LAK on r2SCAN geometries gives an O atom (bonded to 1 In, 1 Ga and 1 Zn; 2.75 Å from the defect) at interstitial H (charge +1; as a hydroxyl; nearest metals In at 2.6 Å, Ga at 2.6 Å, In at 3.0 Å, Ga at 3.0 Å and Zn at 3.5 Å) in amorphous InGaZnO4 of low density (5.53 g/cm³) (remark: such values missed their lab check; a learned potential made the glass; includes a lasting rearrangement of the glass) a quadrupole coupling C_Q of ¹⁷O of 4.67 MHz.
HSE06 on r2SCAN geometries gives an O atom (neighbours Ga at 1.89 Å (which has 4 O), Zn at 1.97 Å (4 O), In at 2.13 Å (5 O), In at 2.21 Å (5 O); 2.91 Å from the defect) at an O vacancy (charge +2; the missing O was bonded to 1 In, 1 Ga and 2 Zn; nearest metals Zn at 2.1 Å, In at 2.5 Å, Ga at 2.6 Å, Zn at 2.7 Å and Zn at 3.5 Å) in amorphous mixed oxide of indium, gallium and zinc in the atomic proportions 4:2:3 (remark: such values missed their lab check; a learned potential made the glass; includes a lasting rearrangement of the glass) a quadrupole coupling C_Q of ¹⁷O of 1.43 MHz and a field-gradient asymmetry η of 0.47.
r2SCAN predicts that an O atom (bonded to 2 In, 1 Ga and 1 Zn at 1.88 to 2.49 Å) in amorphous mixed oxide of indium, gallium and zinc in the atomic proportions 1:2:1 (defect-free, quenched sample 2) (remark: such values missed their lab check; a learned potential made the glass) has a quadrupole coupling C_Q of ¹⁷O of -3.84 MHz and a field-gradient asymmetry η of 0.75.
r2SCAN with semicore states predicts that an O atom (bonded to 1 In and 2 Ga at 1.83 to 2.11 Å) in amorphous mixed oxide of indium, gallium and zinc in the atomic proportions 2:2:1 (defect-free, quenched sample 7) (remark: such values missed their lab check; a learned potential made the glass) has a quadrupole coupling C_Q of ¹⁷O of 5.93 MHz.
r2SCAN gives an O atom (bonded to 3 Ga at 1.85 to 2.14 Å) in amorphous In-Ga oxide (In:Ga = 3:1) (defect-free, quenched sample 4) (remark: such values missed their lab check; a learned potential made the glass) a quadrupole coupling C_Q of ¹⁷O of 3.96 MHz and a field-gradient asymmetry η of 0.76.
HSE06 on r2SCAN geometries gives an O atom (bonded to 1 Ga and 2 Zn; 1.65 Å from the defect) at interstitial H (charge +1; as a hydroxyl; nearest metals Zn at 2.4 Å, Zn at 2.4 Å, In at 2.6 Å, Zn at 2.8 Å and Zn at 2.9 Å) in amorphous mixed oxide of indium, gallium and zinc in the atomic proportions 3:1:1 (remark: such values missed their lab check; a learned potential made the glass) a quadrupole coupling C_Q of ¹⁷O of -3.98 MHz.
r2SCAN gives an O atom (bonded to 4 In; 3.10 Å from the defect) at an O vacancy holding one H (charge -1; as H on metal; the missing O was bonded to 3 In and 1 Zn; nearest metals In at 1.7 Å, In at 2.1 Å, In at 2.5 Å, In at 2.7 Å and Zn at 3.7 Å) in amorphous mixed oxide of indium, gallium and zinc in the atomic proportions 3:1:2 (remark: such values missed their lab check; a learned potential made the glass; it may ionize in a larger cell; metals trap two of the electrons, and in HSE06 such forms are almost never as stable as charge +1) a quadrupole coupling C_Q of ¹⁷O of -1.52 MHz and a field-gradient asymmetry η of 0.32.
r2SCAN predicts that an O atom (bonded to 3 In at 2.05 to 2.17 Å) in In-Zn-O in the amorphous phase (In:Zn at. ratio 5:1) (defect-free, quenched sample 1) (remark: such values missed their lab check; a learned potential made the glass) has a quadrupole coupling C_Q of ¹⁷O of -4.60 MHz and a field-gradient asymmetry η of 0.54.
LAK on r2SCAN geometries gives an O atom (bonded to 2 In and 2 Zn; 2.39 Å from the defect) at interstitial H (charge -1; as a hydroxyl; nearest metals Ga at 2.4 Å, Zn at 2.5 Å, Zn at 2.5 Å, In at 2.5 Å and Zn at 2.6 Å) in amorphous In-Ga-Zn oxide (In:Ga:Zn = 2:1:3) (remark: such values missed their lab check; a learned potential made the glass; it may ionize in a larger cell; metals trap two of the electrons, and in HSE06 such forms are almost never as stable as charge +1; includes a lasting rearrangement of the glass) a quadrupole coupling C_Q of ¹⁷O of 3.20 MHz.
LAK on r2SCAN geometries gives an O atom (bonded to 1 In and 2 Ga; 3.11 Å from the defect) at an O vacancy holding one H (charge +1; as H on metal; the missing O was bonded to 1 In and 2 Ga; nearest metals Ga at 1.8 Å, In at 2.2 Å, Ga at 2.3 Å, Ga at 3.4 Å and Ga at 3.7 Å) in amorphous In-Ga oxide (In:Ga = 1:5) (remark: such values missed their lab check; a learned potential made the glass) a quadrupole coupling C_Q of ¹⁷O of 4.32 MHz.
HSE06 on r2SCAN geometries gives an O atom (bonded to 2 In and 2 Zn at 1.99 to 2.46 Å) in In-Zn-O in the amorphous phase (In:Zn at. ratio 1:3) (defect-free, quenched sample 2) (remark: such values missed their lab check; a learned potential made the glass) a quadrupole coupling C_Q of ¹⁷O of 1.67 MHz.
HSE06 on r2SCAN geometries gives an O atom (bonded to 1 Ga and 2 Zn; 2.63 Å from the defect) at interstitial H (charge -1; as H on metal; nearest metals Zn at 1.7 Å, Zn at 1.7 Å, Ga at 2.8 Å, Ga at 3.0 Å and Ga at 3.4 Å) in amorphous mixed oxide of indium, gallium and zinc in the atomic proportions 1:3:2 (remark: such values missed their lab check; a learned potential made the glass; usually not the lowest form at this charge; the sign means little, as η is near 1) a quadrupole coupling C_Q of ¹⁷O of 4.56 MHz.
HSE06 on r2SCAN geometries gives an O atom (bonded to 3 Ga; 2.22 Å from the defect) at an O vacancy (charge +2; the missing O was bonded to 4 Ga; nearest metals Ga at 2.1 Å, Ga at 2.1 Å, Ga at 2.1 Å, Ga at 2.2 Å and Ga at 3.3 Å) in In-Ga-O in the amorphous phase (In:Ga at. ratio 1:2) (remark: such values missed their lab check; a learned potential made the glass) a quadrupole coupling C_Q of ¹⁷O of 5.78 MHz.
r2SCAN predicts that an O atom (bonded to 3 In; 3.04 Å from the defect) at interstitial H (charge -1; as a hydroxyl; nearest metals In at 2.6 Å, In at 2.7 Å, In at 3.0 Å, In at 3.2 Å and In at 3.2 Å) in glassy In2O3 (remark: such values missed their lab check; a learned potential made the glass; it may ionize in a larger cell; metals trap two of the electrons, and in HSE06 such forms are almost never as stable as charge +1; includes a lasting rearrangement of the glass) has a quadrupole coupling C_Q of ¹⁷O of 4.06 MHz and a field-gradient asymmetry η of 0.06.
HSE06 on r2SCAN geometries predicts that an O atom (neighbours In at 2.11 Å (which has 5 O), In at 2.24 Å (6 O), In at 2.25 Å (5 O), In at 2.26 Å (5 O); 3.46 Å from the defect) at interstitial H (charge -1; as H on metal; nearest metals In at 1.9 Å, In at 2.0 Å, In at 2.2 Å, Zn at 2.9 Å and In at 3.5 Å) in amorphous mixed oxide of indium, gallium and zinc in the atomic proportions 5:1:6 (remark: such values missed their lab check; a learned potential made the glass; usually not the lowest form at this charge; includes a lasting rearrangement of the glass) has a quadrupole coupling C_Q of ¹⁷O of -2.30 MHz and a field-gradient asymmetry η of 0.82.
LAK on r2SCAN geometries gives an O atom (bonded to 1 In and 2 Ga; 1.97 Å from the defect) at interstitial H (charge -1; as a hydroxyl; nearest metals Zn at 2.5 Å, Zn at 2.6 Å, Ga at 2.7 Å, In at 2.8 Å and Ga at 3.0 Å) in amorphous mixed oxide of indium, gallium and zinc in the atomic proportions 2:1:1 (remark: such values missed their lab check; a learned potential made the glass; the structure isn't a minimum in HSE06; metals trap two of the electrons, and in HSE06 such forms are almost never as stable as charge +1; includes a lasting rearrangement of the glass) a quadrupole coupling C_Q of ¹⁷O of 4.28 MHz.
r2SCAN with semicore states gives an O atom (bonded to 3 In and 1 Zn at 2.04 to 2.23 Å) in amorphous mixed oxide of indium, gallium and zinc in the atomic proportions 2:1:2 (defect-free, quenched sample 2) (remark: such values missed their lab check; a learned potential made the glass) a quadrupole coupling C_Q of ¹⁷O of 2.87 MHz.
r2SCAN predicts that an O atom (bonded to 3 Ga; 2.96 Å from the defect) (the lower in coupling of 2 such) at an O vacancy (charge 0; the missing O was bonded to 3 Ga; nearest metals Ga at 1.3 Å, Ga at 1.7 Å, Ga at 3.0 Å, Ga at 3.2 Å and Ga at 3.3 Å) in glassy Ga2O3 (remark: such values missed their lab check; a learned potential made the glass; includes a lasting rearrangement of the glass) has a quadrupole coupling C_Q of ¹⁷O of 5.12 MHz and a field-gradient asymmetry η of 0.51.
LAK on r2SCAN geometries gives an O atom (bonded to 3 Ga; 3.59 Å from the defect) at interstitial H (charge +1; as a hydroxyl; nearest metals Ga at 2.6 Å, Zn at 2.6 Å, Ga at 2.6 Å, Ga at 2.9 Å and Ga at 3.3 Å) in amorphous In-Ga-Zn oxide (In:Ga:Zn = 2:3:1) (remark: such values missed their lab check; a learned potential made the glass) a quadrupole coupling C_Q of ¹⁷O of 5.02 MHz.
HSE06 on r2SCAN geometries gives an O atom (neighbours Zn at 1.92 Å (which has 4 O), In at 2.18 Å (6 O), In at 2.23 Å (5 O), In at 2.38 Å (3 O); 3.76 Å from the defect) at an O vacancy (charge 0; the missing O was bonded to 2 In and 1 Zn; nearest metals In at 1.7 Å, Zn at 2.0 Å, In at 2.2 Å, In at 3.1 Å and Zn at 3.8 Å) in In-Zn-O in the amorphous phase (In:Zn at. ratio 1:1) (remark: such values missed their lab check; a learned potential made the glass) a quadrupole coupling C_Q of ¹⁷O of -1.54 MHz and a field-gradient asymmetry η of 0.08.
LAK on r2SCAN geometries gives an O atom (bonded to 3 Ga; 3.48 Å from the defect) at an O vacancy holding two H (charge +2; as one H on metal and a hydroxyl; the missing O was bonded to 3 Ga; nearest metals Ga at 1.8 Å, Ga at 1.9 Å, Ga at 2.2 Å, Ga at 3.4 Å and Ga at 3.7 Å) in amorphous Ga-Zn oxide (Ga:Zn = 5:1) (remark: such values missed their lab check; a learned potential made the glass) a quadrupole coupling C_Q of ¹⁷O of 3.33 MHz.
LAK on r2SCAN geometries gives an O atom (bonded to 4 Zn; 3.19 Å from the defect) at interstitial H (charge +1; as a hydroxyl; nearest metals Zn at 2.5 Å, Zn at 2.5 Å, Zn at 2.6 Å, Zn at 2.7 Å and Zn at 2.8 Å) in In-Zn-O in the amorphous phase (In:Zn at. ratio 1:5) (remark: such values missed their lab check; a learned potential made the glass; includes a lasting rearrangement of the glass) a quadrupole coupling C_Q of ¹⁷O of 3.17 MHz.
r2SCAN predicts that an O atom (bonded to 2 In and 1 Ga; 3.22 Å from the defect) at interstitial H (charge -1; as a hydroxyl; nearest metals In at 2.6 Å, In at 2.7 Å, In at 2.9 Å, In at 2.9 Å and Ga at 3.2 Å) in amorphous mixed oxide of indium, gallium and zinc in the atomic proportions 3:2:1 (remark: such values missed their lab check; a learned potential made the glass; it may ionize in a larger cell; metals trap two of the electrons, and in HSE06 such forms are almost never as stable as charge +1) has a quadrupole coupling C_Q of ¹⁷O of 5.76 MHz and a field-gradient asymmetry η of 0.51.
HSE06 on r2SCAN geometries gives an O atom (bonded to 3 In; 2.96 Å from the defect) at an O vacancy holding one H (charge -1; as H on metal; the missing O was bonded to 3 In; nearest metals In at 2.1 Å, In at 2.2 Å, In at 2.4 Å, Ga at 2.9 Å and In at 3.5 Å) in amorphous In-Ga-Zn oxide (In:Ga:Zn = 10:1:1) (remark: such values missed their lab check; a learned potential made the glass; it may ionize in a larger cell; metals trap two of the electrons, and in HSE06 such forms are almost never as stable as charge +1; includes a lasting rearrangement of the glass) a quadrupole coupling C_Q of ¹⁷O of 5.95 MHz.
r2SCAN predicts that an O atom (bonded to 2 Ga and 1 Zn; 3.78 Å from the defect) at an O vacancy (charge +2; the missing O was bonded to 1 In and 2 Ga; nearest metals Ga at 2.1 Å, Ga at 2.3 Å, Ga at 2.5 Å, In at 2.9 Å and Ga at 2.9 Å) in amorphous mixed oxide of indium, gallium and zinc in the atomic proportions 1:4:1 (remark: such values missed their lab check; a learned potential made the glass) has a quadrupole coupling C_Q of ¹⁷O of -5.63 MHz and a field-gradient asymmetry η of 0.83.
LAK on r2SCAN geometries gives an O atom (bonded to 1 Ga and 2 Zn; to 2 Ga and 2 Zn without the defect; 3.09 Å from the defect) at interstitial H (charge -1; as H on metal; nearest metals Zn at 1.6 Å, Zn at 1.8 Å, Ga at 2.8 Å, Ga at 2.9 Å and Ga at 3.1 Å) in Ga-Zn-O in the amorphous phase (Ga:Zn at. ratio 1:2) (remark: such values missed their lab check; a learned potential made the glass; usually not the lowest form at this charge) a quadrupole coupling C_Q of ¹⁷O of -3.17 MHz.
r2SCAN gives an O atom (bonded to 1 In, 1 Ga and 1 Zn; to 1 In, 1 Ga and 2 Zn without the defect; 2.84 Å from the defect) at an O vacancy (charge +2; the missing O was bonded to 1 In and 3 Zn; nearest metals In at 2.1 Å, Zn at 2.3 Å, Zn at 2.5 Å, Zn at 2.8 Å and Ga at 3.4 Å) in amorphous mixed oxide of indium, gallium and zinc in the atomic proportions 1:1:2 (remark: such values missed their lab check; a learned potential made the glass) a quadrupole coupling C_Q of ¹⁷O of 5.80 MHz and a field-gradient asymmetry η of 0.19.
r2SCAN gives an O atom (bonded to 3 In and 1 Ga at 1.95 to 2.31 Å) in amorphous mixed oxide of indium, gallium and zinc in the atomic proportions 4:1:1 (defect-free, quenched sample 2) (remark: such values missed their lab check; a learned potential made the glass) a quadrupole coupling C_Q of ¹⁷O of -1.94 MHz and a field-gradient asymmetry η of 0.80.
r2SCAN predicts that an O atom (bonded to 3 In at 2.05 to 2.09 Å) in In-Ga-O in the amorphous phase (In:Ga at. ratio 1:1) (defect-free, quenched sample 4) (remark: such values missed their lab check; a learned potential made the glass) has a quadrupole coupling C_Q of ¹⁷O of 4.36 MHz and a field-gradient asymmetry η of 0.30.